Calculations on monolayer MgBr₂ stacked on monolayer arsenene with r2SCAN+rVV10 with HSE06 band edges yield a conduction-band offset (MgBr₂ minus arsenene) of 1.37 eV.
With r2SCAN+rVV10 with HSE06 band edges, we obtain for monolayer MgI₂ stacked on monolayer GeH (remark: this method failed a lab check: barrier for holes) a valence-band offset (GeH minus MgI₂) of 1.63 eV.
With r2SCAN+rVV10, we obtain for orthorhombic BaZnOS(011) on a cubic RbI(100) substrate a work of separation of 0.331 J/m^2, a shortest nearest-neighbor distance across the interface of 2.91 angstrom and an interfacial dipole shift of 0.180 eV.
Calculations on 3C-Ag(110) on a tetragonal Li₂CN₂(101) substrate with r2SCAN+rVV10 (remark: this method failed a lab check: work of separation) yield a work of separation of 0.482 J/m^2.
With r2SCAN+rVV10, we obtain for C2/m Al2O3(100) on P4mm BaTiO3(100) a work of separation of 1.98 J/m^2, a shortest nearest-neighbor distance across the interface of 1.96 angstrom and an interfacial dipole shift of 0.575 eV.
With r2SCAN+rVV10 with HSE06 band edges, we obtain for HfS2 on MoSTe (remark: unreliable, as it has next to no gap; this method failed a lab check: barrier for holes) a valence-band offset (MoSTe minus HfS₂) of 1.67 eV.
With HSE06+SOC, we obtain for the interface of In₀.₁₂₅Al₀.₈₇₅Sb with AlAs₀.₅Sb₀.₅ grown on GaSb(001) a conduction-band offset (AlAs₀.₅Sb₀.₅ minus In₀.₁₂₅Al₀.₈₇₅Sb) of -0.324 eV, a valence-band offset (In₀.₁₂₅Al₀.₈₇₅Sb minus AlAs₀.₅Sb₀.₅) of 0.292 eV, a calculated band gap Eg of In₀.₁₂₅Al₀.₈₇₅Sb of 1.35 eV and a calculated band gap Eg of AlAs₀.₅Sb₀.₅ of 1.32 eV.
With DFT-r2SCAN, we obtain for Ga₂GeO₅ (Pnnm) a crystallographic density Dx of 4.94 g cm⁻³, an E_compound − E_competing phases of 14 meV/atom and a cohesive energy per atom of 4.94 eV per atom. When it is measured, the density is 4.98 g/cm³.
Calculations on a fcc Co(100) contact on cubic ZnSe(100) with r2SCAN+rVV10 with HSE06 band edges (remark: this method failed a lab check: a barrier's change between two metals on one substrate) yield a Schottky barrier Φn of 1.42 eV and a Schottky barrier Φp of 0.926 eV. Experimentally, Co on ZnSe has a Schottky barrier for electrons of 1.72 eV.
With r2SCAN+rVV10 with HSE06 band edges, we obtain for the orthorhombic Ca₃SiO(110)/trigonal ZrSe₂(0001) heterojunction a valence-band offset (Ca₃SiO minus ZrSe₂) of 0.882 eV and a conduction-band offset (Ca₃SiO minus ZrSe₂) of 0.590 eV.
With r2SCAN+rVV10 with HSE06 band edges, we obtain for a hexagonal NbB₂(0001) contact on cubic SnF₃(111), coincidence cell 2 (remark: this method failed a lab check: a barrier's change between two metals on one substrate) a Schottky barrier Φn of 1.48 eV and a Schottky barrier Φp of 2.49 eV.
Calculations on the cubic TbNiSb(110)/cubic Si(110) heterojunction with r2SCAN+rVV10 with HSE06 band edges (remark: 4f levels left out) yield a valence-band offset (TbNiSb minus Si) of 0.278 eV and a conduction-band offset (TbNiSb minus Si) of -0.391 eV.
Calculations on the orthorhombic Sr₂Ta₂O₇(010)/tetragonal InGaAs₂(001) [zincblende (100)] heterojunction, coincidence cell 2 with r2SCAN+rVV10 with HSE06 band edges yield a valence-band offset (Sr₂Ta₂O₇ minus InGaAs₂) of -3.41 eV and a conduction-band offset (Sr₂Ta₂O₇ minus InGaAs₂) of 0.383 eV.
With r2SCAN+rVV10 with HSE06 band edges, we obtain for Fm-3m ZrC(100) on P-4m2 Ga2AsP(100) [zincblende (110)] (remark: this method failed a lab check: a barrier's change between two metals on one substrate) a Schottky barrier Φn of 0.360 eV and a Schottky barrier Φp of 1.40 eV.
With r2SCAN+rVV10, we obtain for tetragonal NbAs(103) on a monoclinic Ni₃Sn₄(100) substrate a shortest nearest-neighbor distance across the interface of 2.29 angstrom and a work function of NbAs minus that of Ni₃Sn₄ of 0.443 eV.
Calculations on trigonal HfS₂(0001) on a tetragonal PtS(100) substrate with r2SCAN+rVV10 yield a work of separation of 0.919 J/m^2, a shortest nearest-neighbor distance across the interface of 2.39 angstrom and an interfacial dipole shift of 0.399 eV.
Calculations on tetragonal NbP(101) on a cubic K₂SnCl₆(111) substrate, coincidence cell 3 with r2SCAN+rVV10 yield a shortest nearest-neighbor distance across the interface of 2.57 angstrom and an interfacial dipole shift of -0.0689 eV.
With r2SCAN+rVV10 with HSE06 band edges, we obtain for Cmcm NbB(001) on Pnma SnSe(100) (remark: this method failed a lab check: a barrier's change between two metals on one substrate) a Schottky barrier Φn of 0.127 eV and a Schottky barrier Φp of 0.856 eV.
Calculations on InGaP₂(110) covered by Ti₅Si₃ with r2SCAN with HSE06 band edges (remark: this method failed a lab check: a barrier's change between two contacts on one III–V crystal; this method failed a lab check: a barrier's change between two nitrides or other such compounds on Si or Ge) yield a Schottky barrier Φn of 0.787 eV and a Schottky barrier Φp of 0.946 eV.
With r2SCAN+rVV10, we obtain for L-Mg₂NF(001) on a hexagonal WSe₂(0001) substrate a work of separation of 0.450 J/m^2, a shortest nearest-neighbor distance across the interface of 2.83 angstrom and an interfacial dipole shift of -0.224 eV.
With r2SCAN+rVV10, we obtain for rhombohedral LiPb(10-11) on a M'-type GdTaO₄(11-1) substrate a shortest nearest-neighbor distance across the interface of 1.81 angstrom and an interfacial dipole shift of -0.481 eV.
Calculations on cubic TiC(100) on a face-centered cubic Al(100) substrate with r2SCAN+rVV10 yield a work of separation of 2.37 J/m^2, a shortest nearest-neighbor distance across the interface of 2.00 angstrom and a work function of TiC minus that of Al of 0.308 eV.
With r2SCAN+rVV10, we obtain for Fm-3m LaH2(110) on Fm-3m PbTe(110), fit 2 a shortest nearest-neighbor distance across the interface of 2.89 angstrom and an interfacial dipole shift of -2.06 eV.
With r2SCAN+rVV10, we obtain for cubic BaSe(100) on a tetragonal BaSe₃(001) substrate a work of separation of 0.355 J/m^2, a shortest nearest-neighbor distance across the interface of 2.59 angstrom and an interfacial dipole shift of -1.01 eV.